Calculated properties

| Crystal | Symmetry | System | expt. | Functional | Remark | Result |
|---|---|---|---|---|---|---|
| Sn3Si2GeN8 | Cm | at 2.5 GPa | - | DFT-PBEsol | doubtful | average high-frequency dielectric constant 6.944; long-wavelength index of refraction (isotropic average) 2.635 |
| SrAgTeBr | P4/nmm | - | - | DFT-PBEsol | doubtful | average high-frequency dielectric constant 7.750; long-wavelength index of refraction (isotropic average) 2.784 |
| ZnAl₂SnN₄ | Pm | - | - | DFT-PBEsol | doubtful | average high-frequency dielectric constant 6.128; long-wavelength index of refraction (isotropic average) 2.475 |
| mercury(II) metavanadate (HgV₂O₆) | Amm2 | - | - | DFT-PBEsol | doubtful | average high-frequency dielectric constant 4.359; long-wavelength index of refraction (isotropic average) 2.088 |
| rock-salt rubidium chloride | - | - | electronic permittivity 2.19, refractive index 1.479 (at 2000 nm) | DFT-PBEsol | - | average high-frequency dielectric constant 2.394; long-wavelength index of refraction (isotropic average) 1.547; double refraction (ne − no) 0.000 |
| Tl₃AsS₃ | R3m | +1.6% biaxial strain in the (0001) plane, other dimensions held | - | DFT-PBEsol | doubtful | average high-frequency dielectric constant 10.58; long-wavelength index of refraction (isotropic average) 3.252 |
| Y2O2Te | I4/mmm | - | - | EV93 | - | average high-frequency dielectric constant 6.967; long-wavelength index of refraction (isotropic average) 2.640; double refraction (ne − no) -0.392 |
| wurtzite cadmium sulfide | P6₃mc | -2% biaxial strain in the (10-10) plane | unstrained CdS (P63mc): refractive index 2.32; unstrained CdS (wurtzite, P63mc): electronic permittivity 5.32 (298 K) | DFT-PBEsol | doubtful | average high-frequency dielectric constant 6.269; long-wavelength index of refraction (isotropic average) 2.504 |
| Bi₂CuAgO₄ | P6̄m2 | - | - | DFT-PBEsol | doubtful | average high-frequency dielectric constant 6.812; long-wavelength index of refraction (isotropic average) 2.610 |
| Cs₃KAg₂As₂ | Pm | - | - | DFT-PBEsol | doubtful | average high-frequency dielectric constant 7.298; long-wavelength index of refraction (isotropic average) 2.701 |
| Rb₂CaMgSb₂ | P4̄m2 | - | - | DFT-PBEsol | doubtful | average high-frequency dielectric constant 7.040; long-wavelength index of refraction (isotropic average) 2.653 |
| PbHg₃S₂Se₂ | Fmm2 | - | - | HLE16 | - | average high-frequency dielectric constant 6.708; long-wavelength index of refraction (isotropic average) 2.590 |